Crystal	Space group	Case	Theory	Remark	Defect formation energy [eV]
trigonal ordered HfS0.5SeTe0.5	P3m1	neutral Hf interstitial, +1.2% biaxial epitaxial strain on (0001) (ordered-phase indexing), 24-atom simulation cell, elemental phases as reference	PET-OMat-S (machine-learned potential)	doubtful: it includes the strain energy of another functional's geometry	-0.9
sinoite (Si2N2O)	-	neutral Si interstitial, 40-atom supercell, referenced to the pure elements	r²SCAN	-	5.9
Li2CrO4	Cmcm	neutral Li vacancy (6-fold site), 28-atom cell, from the pure elements	r²SCAN+rVV10	doubtful: it includes the strain energy of another functional's geometry	6.1
Ga6Te3SeS2	-	neutral Te antisite on the S site in a sheet, 36-atom supercell, referenced to the pure elements	PW91	doubtful: it includes the strain energy of another functional's geometry	0.6